| formula | system | theory | remark | result |
|---|---|---|---|---|
| CO adsorbed on TiN(111) with O occupying all sites of the next N layer | 1.08 intact molecules per nm² | r2SCAN+rVV10 | an idealized termination | deformation energy of the surface 0.00 eV; deformation energy of the adsorbate 0.00 eV; interaction energy of the deformed adsorbate and surface -0.13 eV; nonlocal dispersion term of the adsorption energy -0.10 eV; zero-point energy change on adsorption 0.01 eV; highest harmonic wavenumber of the adsorbate 2189 cm-1 |
| Ti(OtBu)4 adsorbed on bare Cu(111) | 0.67 intact molecules per nm² | r2SCAN+rVV10 | - | deformation energy of the surface 0.00 eV; deformation energy of the adsorbate 0.03 eV; interaction energy of the deformed adsorbate and surface -1.17 eV; nonlocal dispersion term of the adsorption energy -0.89 eV |
| HNEtMe adsorbed on amorphous SiO2 with 4.1 OH per nm² | 0.69 intact molecules per nm² | r2SCAN+rVV10 | one small patch, and a learned potential made the glass; the surface is metastable, as it has a lower form; at best metastable, as a reacted form is lower in r2SCAN+rVV10 | deformation energy of the surface 0.52 eV; deformation energy of the adsorbate 0.02 eV; interaction energy of the deformed adsorbate and surface -1.61 eV; nonlocal dispersion term of the adsorption energy -0.35 eV |
| ClF3 on F-terminated monoclinic HfO2(-111), 18.3 F per nm² | 0.76 intact molecules per nm² | r2SCAN+rVV10 | partly dissociated, with a bond stretched by over 18%; the surface is metastable, as it has a lower form; a bond of the surface opens | deformation energy of the surface 0.84 eV; deformation energy of the adsorbate 0.68 eV; interaction energy of the deformed adsorbate and surface -2.54 eV; nonlocal dispersion term of the adsorption energy -0.27 eV; zero-point energy change on adsorption 0.04 eV; highest harmonic wavenumber of the adsorbate 752 cm-1 |
| Si0.5Ge0.5(100) with OH on each dimer's Si and H on its Ge, on alternate sides of the row, with adsorbed CH4 | 0.82 intact molecules per nm² | r2SCAN+rVV10 | one random arrangement of the alloy | deformation energy of the surface 0.02 eV; deformation energy of the adsorbate 0.00 eV; interaction energy of the deformed adsorbate and surface -0.19 eV; nonlocal dispersion term of the adsorption energy -0.10 eV; zero-point energy change on adsorption 0.04 eV; highest harmonic wavenumber of the adsorbate 3158 cm-1 |
| InMe3 adsorbed on fluorinated rutile TiO2(110), with 5.2 terminal F and 5.2 bridging F per nm² | 0.87 intact molecules per nm² | r2SCAN+rVV10 | partly dissociated, with a bond stretched by over 18%; the gap nearly closes, so it's sensitive to the cell and method; the surface is metastable, as it has a lower form; at best metastable, as a reacted form is lower in r2SCAN+rVV10 | deformation energy of the surface 0.99 eV; deformation energy of the adsorbate 1.87 eV; interaction energy of the deformed adsorbate and surface -4.30 eV; nonlocal dispersion term of the adsorption energy -0.36 eV |
| HfCp(NMe2)3 adsorbed on Si(111), with one H on each top Si atom | 0.87 intact molecules per nm² | r2SCAN+rVV10 | - | deformation energy of the surface 0.01 eV; deformation energy of the adsorbate 0.02 eV; interaction energy of the deformed adsorbate and surface -0.56 eV; nonlocal dispersion term of the adsorption energy -0.49 eV |
| W(CO)6 adsorbed on bare Ir(111) | coverage 0.98 per nm², intact | r2SCAN+rVV10 | at best metastable, as a reacted form is lower in r2SCAN+rVV10 | deformation energy of the surface 0.59 eV; deformation energy of the adsorbate 2.19 eV; interaction energy of the deformed adsorbate and surface -4.81 eV; nonlocal dispersion term of the adsorption energy -1.01 eV |
| InMe3 adsorbed on bare bixbyite In2O3(111) | 0.56 intact molecules per nm² | r2SCAN+rVV10 | at best metastable, as a reacted form is lower in r2SCAN+rVV10 | deformation energy of the surface 0.36 eV; deformation energy of the adsorbate 1.04 eV; interaction energy of the deformed adsorbate and surface -3.04 eV; nonlocal dispersion term of the adsorption energy -0.47 eV |
| trimethyl(pyrrolidino)silane adsorbed on bare W(110) | 0.88 intact molecules per nm² | r2SCAN+rVV10 | - | deformation energy of the surface 0.15 eV; deformation energy of the adsorbate 0.44 eV; interaction energy of the deformed adsorbate and surface -1.97 eV; nonlocal dispersion term of the adsorption energy -0.86 eV |
| Sn(NMe2)4 adsorbed on β-Si3N4(0001) with 6.0 F and 6.0 NH per nm² | 0.67 intact molecules per nm² | r2SCAN+rVV10 | - | deformation energy of the surface 0.03 eV; deformation energy of the adsorbate 0.19 eV; interaction energy of the deformed adsorbate and surface -0.91 eV; nonlocal dispersion term of the adsorption energy -0.58 eV |
| NH2 on Ta-ended bare θ-TaN(0001) | 1.12 intact molecules per nm² | r2SCAN+rVV10 | the program warned about an electronic state; the surface is metastable, as it has a lower form; at best metastable, as a reacted form is lower in r2SCAN+rVV10 | deformation energy of the surface 0.07 eV; deformation energy of the adsorbate 0.01 eV; interaction energy of the deformed adsorbate and surface -4.67 eV; nonlocal dispersion term of the adsorption energy -0.19 eV; zero-point energy change on adsorption 0.13 eV; highest harmonic wavenumber of the adsorbate 3237 cm-1 |
| H2O on 1 ML Cl-capped Ge(111) (one Cl atop each top Ge) | 0.80 intact molecules per nm² | r2SCAN+rVV10 | - | deformation energy of the surface 0.00 eV; deformation energy of the adsorbate 0.00 eV; interaction energy of the deformed adsorbate and surface -0.15 eV; nonlocal dispersion term of the adsorption energy -0.06 eV; zero-point energy change on adsorption 0.03 eV; highest harmonic wavenumber of the adsorbate 3890 cm-1 |
| InMe3 adsorbed on fluorinated α-Al2O3(0001), with 15.3 bridging F per nm² | coverage 0.73 per nm², intact | r2SCAN+rVV10 | - | deformation energy of the surface 0.01 eV; deformation energy of the adsorbate 0.01 eV; interaction energy of the deformed adsorbate and surface -0.47 eV; nonlocal dispersion term of the adsorption energy -0.31 eV |
| BuSH adsorbed on bare α-MoO3(010) | 0.77 intact molecules per nm² | r2SCAN+rVV10 | the gap nearly closes, so it's sensitive to the cell and method | deformation energy of the surface 0.02 eV; deformation energy of the adsorbate 0.00 eV; interaction energy of the deformed adsorbate and surface -0.48 eV; nonlocal dispersion term of the adsorption energy -0.30 eV |
| EtCOOH adsorbed on bare Mo(110) | 0.89 intact molecules per nm² | r2SCAN+rVV10 | - | deformation energy of the surface 0.20 eV; deformation energy of the adsorbate 3.74 eV; interaction energy of the deformed adsorbate and surface -5.96 eV; nonlocal dispersion term of the adsorption energy -0.48 eV |